formula & symmetry & theory & remark & energy of mixing from In2PAs and Al2PAs in the Cm structure [meV/atom] \\
\hline
Al$_{4}$In$_{2}$P$_{3}$As$_{3}$ & Cm, no. 8 & PBEsol & doubtful: it includes the strain energy of another functional's geometry & 13.83 \\